Computed values

BaTiV2O8 in P-3m1 was studied in HSE06+BSE, where its exciton binding energy (lowest direct state) equals 0.766 eV and its refractive index at 589 nm including excitonic effects equals 2.253.
Within HSE06+BSE, trigonal SeP2O6F2 in #147 is found to have an exciton binding energy (lowest direct state) of 1.262 eV, a lowest bright exciton energy of 4.039 eV and a refractive index at 589 nm including excitonic effects of 1.918.
Within HSE06+BSE, zircon-type ScVO4 in I41/amd is found to have an exciton binding energy (lowest direct state) of 0.548 eV and a refractive index at 589 nm including excitonic effects of 2.315.
Within HSE06+BSE, tetragonal MgCN2 in #122 is found to have an exciton binding energy (lowest direct state) of 1.490 eV, a lowest bright exciton energy of 4.539 eV and a refractive index at 589 nm including excitonic effects of 1.785.
B-Ta2O5 (-1.5% biaxial strain in the (001) plane, other dimensions held) was studied in HSE06+BSE, where its exciton binding energy (lowest direct state) equals 0.592 eV, its lowest bright exciton energy equals 4.494 eV and its refractive index at 589 nm including excitonic effects equals 2.410. In the lab, unstrained Ta2O5 (phase not stated) shows a refractive index of 2.24 (single crystal, at 514.5 nm).
Si2CN4 in Aea2 (+1.2% uniaxial strain along [100]) was studied in HSE06+BSE, where its exciton binding energy (lowest direct state) equals 1.563 eV and its refractive index at 589 nm including excitonic effects equals 1.899.
cubic Ca2TiGeO6 in #225 was studied in HSE06+BSE, where its exciton binding energy (lowest direct state) equals 0.650 eV and its refractive index at 589 nm including excitonic effects equals 2.255.
tetragonal Y2TiMoO8 in #82 was studied in HSE06+BSE, where its exciton binding energy (lowest direct state) equals 0.886 eV and its refractive index at 589 nm including excitonic effects equals 2.212.
otavite (CdCO3) was studied in HSE06+BSE, where its exciton binding energy (lowest direct state) equals 0.918 eV, its lowest bright exciton energy equals 4.708 eV and its refractive index at 589 nm including excitonic effects equals 1.912. As measured, it has a refractive index of 1.851 (otavite, calcite type, at 589 nm, in the basal plane).
rhombohedral Sc2CdO4 in #160 (on the lattice of Sc2ZnO4) was studied in HSE06+BSE, where its exciton binding energy (lowest direct state) equals 0.478 eV, its lowest bright exciton energy equals 3.548 eV and its refractive index at 589 nm including excitonic effects equals 2.122.
KInC2O6 in R-3 was studied in G0W0+BSE, where its exciton binding energy (lowest direct state) equals 1.926 eV, its lowest bright exciton energy equals 6.825 eV and its refractive index at 589 nm including excitonic effects equals 1.634.
Within HSE06+BSE, LiF is found to have an exciton binding energy (lowest direct state) of 2.400 eV, a lowest bright exciton energy of 9.119 eV and a refractive index at 589 nm including excitonic effects of 1.476. As measured, it has an exciton binding energy of 1800 meV and a refractive index of 1.392 (single crystal, average index).
Within HSE06+BSE, cubic Sr2AlNbO6 in #225 (+4.5% uniaxial strain along [111], other dimensions held) is found to have an exciton binding energy (lowest direct state) of 0.727 eV and a refractive index at 589 nm including excitonic effects of 2.204.
trigonal CsHgInBr6 in #149 was studied in HSE06+BSE, where its exciton binding energy (lowest direct state) equals 0.988 eV and its lowest bright exciton energy equals 2.393 eV.
Within HSE06+BSE, orthorhombic RbNa2H3 in #71 (on the lattice of CsNa2H3) is found to have an exciton binding energy (lowest direct state) of 0.918 eV, a lowest bright exciton energy of 3.272 eV and a refractive index at 589 nm including excitonic effects of 2.040.
Within G0W0+BSE, monoclinic ZrTiO4 in #5 (-3% biaxial strain in the (001) plane) is found to have an exciton binding energy (lowest direct state) of 0.441 eV, a lowest bright exciton energy of 3.917 eV and a refractive index at 589 nm including excitonic effects of 2.377. In the lab, ZrTiO4 (Pbcn) shows a refractive index of 2.2 (film, at 500 nm).